Computed values

Formula	System	Method	Remark	Result
breakdown of HCOOH* into HCO* and OH* on an Mo(110) surface carrying a preadsorbed F layer of 7.1 atoms per nm²	A = 1.12 nm²	rev-vdW-DF2	this method missed its lab check on clean surfaces' barriers; the layer rearranges into a higher form than its reference, and a lower one may exist; the barrier may be too high, as the path starts above the reactants' lowest state	activation barrier from the adsorbed reactant 0.48 eV; reverse activation barrier from the separately adsorbed products 1.62 eV
elementary step CCHCHCHCCHC* + * → CHCCHCHCHC* + C* on Ir(111)	-	RPBE//rev-vdW-DF2	-	activation barrier from the adsorbed reactant 1.42 eV
reaction Ru(C6H6)(chd)* → Ru(cyclo[CH2CHCHCHCHCH])(C6H6)* + H* on Ru(0001) precovered with 7.5 O per nm²	1.59 nm² cell, chd: 1,3-cyclohexadiene	rev-vdW-DF2	this method missed its lab check on clean surfaces' barriers	activation barrier from the adsorbed reactant 1.27 eV; energy of the transition state less that on the clean surface, both relative to the gas 0.35 eV
*CCHCHCHCCH$_{2}$CH$_{2}$CO → *CCHCHCHCCHCH$_{2}$CO + *H over Rh(211)	-	optB88-vdW//rev-vdW-DF2	the same calculation in rev-vdW-DF2 missed its lab check	activation barrier from the adsorbed reactant 0.56 eV
SiH$_{3}$* → SiH$_{2}$* + H* on the Si-terminated C54-TiSi$_{2}$(111) surface	-	RPBE//rev-vdW-DF2	-	activation barrier from the adsorbed reactant 0.16 eV